DFT results

## SiH$_{2}$I$_{2}$(ad) → SiH$_{2}$I(ad) + I(ad) on Co/Si-terminated CoSi(100) precovered with 20.5 × 10¹⁴ Co atoms/cm², A = 1.17 nm²
rev-vdW-DF2 results
remark: this method missed its lab check on clean surfaces' barriers; further bonds break past the saddle
TS energy vs. gas-phase reactant: -1.40 eV

## LiIr$_{3}$ [Imm2]
RPBE + Boltzmann transport results
remark: the same calculation in r2SCAN missed its lab check
electron mean free path λ along a at 295 K, from the ρλ product and the phonon-limited resistivity: 5.41 nm
electron mean free path λ along b at 295 K, from the ρλ product and the phonon-limited resistivity: 4.21 nm
electron mean free path λ along c at 295 K, from the ρλ product and the phonon-limited resistivity: 4.56 nm
current-weighted electron mean free path along the a axis at 295 K: 6.25 nm
electron mean free path along [010], weighted by contribution to the current, at 295 K: 4.95 nm
λ$_{e}$ along c (current-weighted, T = 295 K): 5.04 nm